Simulation summary

* NiCu(001) surface (space group I4$_1$/amd), 8.7 Å film: HSE06 calculated band gap 0.00 eV
* paramontroseite VO$_2$(100) surface (space group Pnma), 18.5 Å film: r²SCAN average DOS within approximately ±0.2 eV of the Fermi level 0.293 states/eV per atom, spin polarisation in the vicinity of the Fermi level 100 %, maximum site-projected spin moment 1.000 Bohr magnetons
* Ca3ZnAl3Ge2 (space group P-62m): r²SCAN a-axis lattice constant 7.024 Å, c lattice constant 4.380 Å
* NaAg3ZrSe4 (space group P-43m): BLYP electron effective mass m* 0.27 m_0
* BSe (space group P-3m1), sheet, 2 layers: HSE06+D3 (remark: doubtful: the cell may not be fully relaxed) ionization potential (IP) 5.78 eV
* CaPd$_{12}$ (space group P6/mmm), Co$_\text{Pd}$ (10-fold site), 1 in 36: HISS average DOS within approximately ±0.4 eV of the Fermi level 0.423 states/eV per atom, spin polarisation in the vicinity of the Fermi level -52.25 %, maximum site-projected spin moment 2.610 Bohr magnetons
* MoSSe, sheet: r2SCAN+D3(BJ)-ATM E$_{vac}$ − E$_{CBM}$ 4.22 eV
* MgRhCuSn (space group F-43m): HSE06 calculated band gap 0.00 eV